Simulation summary

Crystal, System, Theory, Remark, log10 of the forward rate constant in s⁻¹ at 200 °C, log10 of the forward rate constant in s⁻¹ at 300 °C, log10 of the forward rate constant in s⁻¹ at 400 °C
reaction MoCp2Cl2* → MoCpCl2* + (Cp)* on Mo(110) precovered with 11.4 H per nm², surface cell area 1.75 nm², harmonic transition-state theory on rev-vdW-DF2, "this method missed its lab check on clean surfaces' barriers; an adsorbed state may be short-lived; DFT didn't follow the whole path; may be too fast, as any rise to the separated fragments isn't counted", -1.2, 1.2, 2.8